Calculated properties

With r2SCAN, we obtain for tetragonal Sr2Ir3ZnSi4 (space group P-4m2) a nearest-neighbour Ir–Si distance of 2.43 Å, a nearest-neighbour Zn–Si distance of 2.50 Å and a nearest-neighbour Sr–Si distance of 3.21 Å.

With r2SCAN, we obtain for monoclinic BaCoGe (space group C2/m) a nearest-neighbour Co–Ge distance of 2.32 Å and a nearest-neighbour Ba–Co distance of 3.10 Å.

With r2SCAN+U+rVV10, we obtain for monoclinic ZnFe2Cl8 (space group C2/m) a nearest-neighbour Fe–Cl distance of 2.15 Å and a nearest-neighbour Zn–Cl distance of 2.45 Å.

Calculations on Cs2Na2PuS4 (space group C2/m) with r2SCAN+rVV10 yield a nearest-neighbour Na–S distance of 2.63 Å, a nearest-neighbour Pu–S distance of 2.72 Å and a nearest-neighbour Cs–S distance of 3.46 Å.

Calculations on Mn2O(PO4) (space group P-1) with r2SCAN+U yield a nearest-neighbour P–O distance of 1.53 Å and a nearest-neighbour Mn–O distance of 1.92 Å.

With r2SCAN, we obtain for Ag4InBi (space group F-43m) a shortest Ag–Ag distance of 2.80 Å, a nearest-neighbour Ag–Bi distance of 3.29 Å and a nearest-neighbour Ag–In distance of 3.29 Å.

Calculations on triclinic Mn2FeSnO6 (space group P1) with r2SCAN+U yield a nearest-neighbour Fe–O distance of 1.92 Å, a nearest-neighbour Mn–O distance of 1.94 Å and a nearest-neighbour Sn–O distance of 2.01 Å.

Calculations on triclinic C49H26 (space group P1) with r2SCAN+rVV10 yield a nearest-neighbour C–H distance of 1.08 Å and a shortest C–C distance of 1.21 Å.

Calculations on Rb3Pa3HfSe8 (space group R-3m) with r2SCAN+rVV10 yield a nearest-neighbour Hf–Se distance of 2.72 Å, a nearest-neighbour Pa–Se distance of 2.90 Å and a nearest-neighbour Rb–Se distance of 3.35 Å.

Calculations on Y3RhPt2Zn3 (space group P-62m) with r2SCAN yield a nearest-neighbour Rh–Zn distance of 2.61 Å, a nearest-neighbour Pt–Zn distance of 2.78 Å and a nearest-neighbour Y–Rh distance of 2.89 Å.

With r2SCAN, we obtain for trigonal AcCdIO6 (space group P312) a nearest-neighbour I–O distance of 1.89 Å, a nearest-neighbour Cd–O distance of 2.28 Å and a nearest-neighbour Ac–O distance of 2.53 Å.

With r2SCAN, we obtain for hexagonal Hf6MoSb2 (space group P-62m) a nearest-neighbour Hf–Mo distance of 2.67 Å and a nearest-neighbour Hf–Sb distance of 2.97 Å.